First-principles data

Bi-doped Si3Ge (P-4m2, 6.25% of Ge sites substituted, 7.5×10²⁰ cm⁻³), long-range-ordered alloy, regularly spaced neutral dopants, constrained to the pristine r2SCAN cell, no SO coupling by LAK on r2SCAN geometries (remark: not checked against measurements) → Fermi energy referenced to the CBM (RBA, dopant-free host, same electron density) 0.365 eV, density of states at the Fermi energy for a rigid-band model of the pristine host with equal electron density 4.4e+21 per eV per cm³
N2H4 on an otherwise clean W(110) surface, molecular adsorption, coverage 0.88 nm⁻² by RPBE (remark: the same calculation in r2SCAN+rVV10 missed its lab check) → adsorption energy, negative when adsorption is favourable -1.06 eV
amorphous SiO2 with 4.1 OH/nm², tricarbonyl(trimethylenemethane)ruthenium adsorbed on a full inhibitor layer of benzotriazole (bound by benzotriazole + OH* → C6H4N3* + H2O; 2.1 per nm²), simulation cell cross-section 1.45 nm² by transition-state theory on optB88-vdW//r2SCAN+rVV10 (remark: not checked against measurements; one patch of a glass that a learned potential made; the slab has a lower form; with estimated vibrations) → activation energy for molecular desorption from the Arrhenius equation at 250 °C 0.94 eV, lg(k_des/s⁻¹), molecular desorption, T = 150 °C 6.3, lg(k_des/s⁻¹), molecular desorption, T = 250 °C 8.5, lg(k_des/s⁻¹), molecular desorption, T = 350 °C 9.9
reaction [MoF5(H2O)]⁻ + F⁻ ⇌ [MoF6]²⁻ + H2O in aqueous solution by ωB97M-V/C-PCM//B3LYP-D4 with no outer waters (remark: the same calculation in ωB97M-V/SMD missed its lab check) → log K for binding at 25 °C 15.2
the reaction cyclo[C(CH2CH3)CH2CHCHCHCH]* → PhEt* + H* on Mo(111), PhEt: ethylbenzene by harmonic transition-state theory on r2SCAN+rVV10//rev-vdW-DF2 (remark: the same calculation in rev-vdW-DF2 missed its lab check on barriers) → log10(kf/s⁻¹) at 200 °C 11.6, log10(kf/s⁻¹) at 300 °C 11.8, log10(kf/s⁻¹) at 400 °C 12.0, log10 of the site-normalized backward rate constant in s⁻¹ at unit coverages, 300 °C 4.4
CH adsorbate layer on the mixed Ni–Si termination of NiSi(010) (axis convention b < a < c), cell cross-section 1.16 nm^2 by RPBE//rev-vdW-DF2 (remark: not checked against measurements; the surface itself rearranges; lies above a mixture of thinner and denser layers in rev-vdW-DF2) → adlayer formation energy per adsorbate at 11.3/nm², with gaseous CH4 and H2 as reference states 2.06 eV
amorphous HfO2 with 6.7 OH/nm², reaction [C2H3O2]* + Hf(OtBu)4 → OtBu* + [C2H3O2]Hf(OtBu)3* (Hf(OtBu)4 = tetrakis(tert-butoxo)hafnium) at a full inhibitor layer of acetic acid (bound by AcOH + OH* → C2H3O2* + H2O; 6.7 per nm²), simulation cell cross-section 1.19 nm² by HSE06-D3(BJ)//r2SCAN+rVV10 (remark: not checked against measurements; one patch of a glass that a learned potential made; other bonds change too) → reaction energy to the adsorbed products, relative to the separated reactants 0.87 eV
gas-phase reaction Pb(NMe2)2 → Pb(NMe2) + NMe2 by a collision-limit estimate on CCSD(T)//PBE0-D3(BJ) (remark: not checked against measurements) → log10 of the upper limit to the high-pressure-limit rate constant (s⁻¹) at 200 °C -2.3, log10 of the upper limit to the high-pressure-limit rate constant (s⁻¹) at 300 °C 1.4, log10 of the upper limit to the high-pressure-limit rate constant (s⁻¹) at 400 °C 4.0
Si2Cl6 on suspended monolayer hexagonal BN, molecular adsorption, coverage 0.74 nm⁻² by RPBE-D3//r2SCAN+rVV10 (remark: not checked against measurements) → adsorption energy, negative when adsorption is favourable -0.41 eV
clean AlN(000-1)-2×2 with Al adatoms, reaction H2(g) → H* + H* (dissociative adsorption; H goes to the Al adatom and H to the N rest atom) at an adatom and the nearest rest atom (bare Al and bare N), 1.00 nm² cell by transition-state theory on HSE06-D3(BJ)//r2SCAN+rVV10 (remark: r2SCAN+rVV10 missed its lab check on barriers) → log10 r (r in s⁻¹ per free site), from the gas phase at 1 Torr and 1100 °C 3.2, log10 r (r in s⁻¹ per free site), from the gas phase at 1 Torr and 1350 °C 3.3, log10 r (r in s⁻¹ per free site), from the gas phase at 1 Torr and 1600 °C 3.4
NiSi2 (Fm-3m), unsupported Ø 0.61 nm nanowire with [100] axial orientation, made, 12 atoms per unit cell, composition Ni4Si8, T = 300 K, transport along the wire axis by PBEsol on rescaled r2SCAN geometries (remark: not checked against measurements; partly reconstructed from the ideal cut; run without spin, though it may be magnetic) → ballistic conductance at -0.2 eV relative to the Fermi level 2.85 G₀, ballistic conductance at -0.1 eV relative to the Fermi level 2.44 G₀, ballistic conductance at +0.1 eV relative to the Fermi level 2.98 G₀, ballistic conductance at +0.2 eV relative to the Fermi level 2.99 G₀
gas-phase reaction Y(NCO)3 → Y(NCO)2 + NCO by a collision-limit estimate on r2SCAN-D4//PBE0-D3(BJ) (remark: not checked against measurements) → log10 of the upper limit to the high-pressure-limit rate constant (s⁻¹) at 200 °C -36.4, log10 of the upper limit to the high-pressure-limit rate constant (s⁻¹) at 300 °C -26.8, log10 of the upper limit to the high-pressure-limit rate constant (s⁻¹) at 400 °C -20.0